DFT results

Compound	System	Functional	Remark	Hf 4f7/2 core ionization energy (relative to the vacuum level of the surface with no adsorbate, calibrated using one experimental peak) [eV]
fluorinated monoclinic HfO2(001), with 7.6 bridging F per nm²	surface Hf atom (bonded to 4 O and 2 F, and to Cl of the adsorbate; 0.9 Å below the adsorbate-free surface's top heavy atom) beside reacted SiCl4 (split into Cl3Si (on Hf and O) and Cl (on Hf)), coverage 0.95 per nm²	HSE06 ΔSCF on r2SCAN+rVV10 geometries	its lab check passed, but had no case like this; one of several forms of this termination; the surface is metastable, as it has a lower form; its calibration, in a metal, may not carry over; other products may be lower; less sure for a transition metal in a compound	23.25